Within r²SCAN+rVV10, In_Mo in MgMoF6 (P-31c) (substitution level 1/6) is found to have a net spin magnetic moment per cell of 9 μB and a highest spin moment of any atom of 1.204 μB.

H_i^{0} in tusionite (MnB2SnO6) (simulation box of 40 atoms) was studied in DFT (LDA), where its net spin magnetic moment per cell equals 19 μB and its highest spin moment of any atom equals 4.784 μB.

Within DFT (LDA), Mn_V in scheelite-type ScVO4 (substitution level 1/4) is found to have a net spin magnetic moment per cell of 2 μB and a highest spin moment of any atom of 1.704 μB.

Ir substituting for Nb in InNbO4 (P2/c) (1 in 4) was studied in r²SCAN+D3(BJ)-ATM, where its net spin magnetic moment per cell equals 2 μB and its highest spin moment of any atom equals 0.922 μB.

Within r²SCAN-L, Ge substituting for O in wurtzite BeO (P63mc) (1 in 24) is found to have a net spin magnetic moment per cell of 2 μB and a highest spin moment of any atom of 0.725 μB.

Within GAM, v_O^{0} in TiVO3 (R3c) (simulation box of 40 atoms) is found to have a net spin magnetic moment per cell of 0.000 μB and a highest spin moment of any atom of 2.286 μB.

Mo_Ca in sodalite-type Ca4Al6O13 (substitution level 1/8) was studied in rev-vdW-DF2, where its net spin magnetic moment per cell equals 2 μB and its highest spin moment of any atom equals 1.403 μB.

Within r²SCAN+rVV10, Ge_P in ferroelectric KDP (KH2PO4) (substitution level 1/4) is found to have a net spin magnetic moment per cell of 1 μB and a highest spin moment of any atom of 0.405 μB.

Within PBE0, Se_I in FrIBrCl (R3m) (substitution level 1/8) is found to have a net spin magnetic moment per cell of 1 μB and a highest spin moment of any atom of 0.500 μB.

Within DFT-PBEsol, Se substituting for Ni (site 2 of 3) in Ba6Ni5O15 (R32) (1 in 5) is found to have a net spin magnetic moment per cell of 4 μB and a highest spin moment of any atom of 1.448 μB.

Within r²SCAN+rVV10, S_F (site 4 of 5) in NaZr2VF11 (C2/m) (substitution level 1/22) is found to have a net spin magnetic moment per cell of 5 μB and a highest spin moment of any atom of 2.043 μB.

N substituting for S in W3MoS2Se6 (P-6m2) (1 in 6) was studied in r²SCAN+D3(BJ) (remark: doubtful), where its net spin magnetic moment per cell equals 0.120 μB and its highest spin moment of any atom equals 0.024 μB.

S_I in RbH2SeI (Pmma) (substitution level 1/8) was studied in DFT-r2SCAN, where its net spin magnetic moment per cell equals 1 μB and its highest spin moment of any atom equals 0.114 μB.

Bi_Ge in PdGeS3 (C2/m) (substitution level 1/6) was studied in DFT (LDA), where its net spin magnetic moment per cell equals 0.940 μB and its highest spin moment of any atom equals 0.168 μB.

Within DFT-r2SCAN, Ti_Al (4-fold site) in brownmillerite Ca2Al2O5 (substitution level 1/8) is found to have a net spin magnetic moment per cell of 1 μB and a highest spin moment of any atom of 0.618 μB.

Zn on the B site (site 1 of 3) in orthorhombic AlBN2 (No. 44) (dopant: Zn, 25%) was studied in r²SCAN+D3(BJ) (remark: doubtful), where its net spin magnetic moment per cell equals 0.166 μB and its highest spin moment of any atom equals 0.067 μB.

Within DFT-PBEsol, Re substituting for Zn in ZnTe (F-43m) (1 in 16) is found to have a net spin magnetic moment per cell of 1 μB and a highest spin moment of any atom of 0.493 μB.

Within HSEsol, V_Cr^{0} in Cr4ZnGaS8 (I-4m2) (simulation box of 28 atoms) is found to have a net spin magnetic moment per cell of 20 μB and a highest spin moment of any atom of 2.971 μB.

Within LDA+U, K_Sr (12-fold site) in Ruddlesden–Popper Sr3Ti2O7 (I4/mmm) (substitution level 1/6) is found to have a net spin magnetic moment per cell of 0.961 μB and a highest spin moment of any atom of 0.163 μB.

Within HISS, Zn_Co^{0} in CoZnSnO4 (Imma) (simulation box of 28 atoms) is found to have a net spin magnetic moment per cell of 9 μB and a highest spin moment of any atom of 2.699 μB.

Pb_Al in La2ScAlO6 (P2_1/c) (substitution level 1/4) was studied in DFT (LDA) (remark: doubtful), where its net spin magnetic moment per cell equals 0.015 μB and its highest spin moment of any atom equals 0.003 μB.

Within r²SCAN+rVV10, Ag substituting for Mn (7-fold site) in MnSe (Pmm2) (1 in 12) (remark: doubtful: the moment doesn't fit the electron count, so bands are partly filled on this k-mesh) is found to have a net spin magnetic moment per cell of 4.484 μB and a highest spin moment of any atom of 4.382 μB.

Cu_Ge in alpha-PbO2-type GeO2 (substitution level 1/8) was studied in DFT-PBEsol, where its net spin magnetic moment per cell equals 1 μB and its highest spin moment of any atom equals 0.491 μB.

Within DFT-r2SCAN, Li_Hg in Mg3Cd2HgTe6 (P3m1) (substitution level 1/4) (remark: doubtful: the moment doesn't fit the electron count, so bands are partly filled on this k-mesh) is found to have a net spin magnetic moment per cell of 0.553 μB and a highest spin moment of any atom of 0.086 μB.